SevenNet-l3i5 (machine-learned potential) predicts that UNi4Zn [No. 216] (+2.4% (001) biaxial strain, out-of-plane dimension fixed) has an elastic strain energy of 19.05 meV per atom and a mean biaxial stress (tension positive) of 8.851 GPa. DFT (LDA) predicts that C6H7NTe3 [No. 11] has a computed Eg (direct) of 0.298 eV. DFT-PBEsol gives Pt7In3 [No. 12] (-1.6% uniaxial deformation along [010]) an atomic volume of 16 Å^3/atom. r2SCAN+SOC predicts that TlCuGa2Te4 [No. 121] has a density of states N(E) averaged over approximately EF ± 0.2 eV of 0.493 states/eV per atom. DFT-r2SCAN gives ordered Sc2Te0.5Se2.5 [No. 5] (+3.6% uniaxial deformation along [100], cell otherwise fixed) a hole eff. mass (directional harmonic avg.) of 0.395 m_0, an elastic strain energy of 9.900 meV per atom and a uniaxial stress (tension positive) of 3.505 GPa. DFT (LDA) predicts that K2PdH6 [Fm-3m] has a frequency of the lowest Γ-point optical mode (negative values denote imaginary frequencies) of 124.7 cm-1. vdW-DF2 predicts that MoCu4 [No. 87] has a density of states N(E) averaged over approximately EF ± 0.2 eV of 1.012 states/eV per atom. BEEF-vdW predicts that O [No. 92] has a maximum spin magnetic moment on a single atom of 0.822 μB and an energy difference ΔE with respect to the C2/m phase of 4.06 meV per atom. rev-vdW-DF2 gives NiPS3 [No. 12] an atomic volume of 18 Å^3/atom. HSE12s gives ordered Ta1.5Nb0.5Si [No. 63] a density of states N(E) averaged over approximately EF ± 0.4 eV of 0.451 states/eV per atom. GFN1-xTB (tight binding) gives MoSi4C5 [R3m] (+1% biaxial strain in the (0001) plane) a density of states N(E) averaged over approximately EF ± 0.2 eV of 0.162 states/eV per atom. DFT-r2SCAN predicts that CoPtPd2 [No. 25] has a Hill-averaged Poisson ratio of 0.353, a polycrystalline P-wave velocity of 4.583 km/s, a transverse wave speed cT in a polycrystalline solid of 2.183 km/s and a θD from elastic constants of 301.8 K.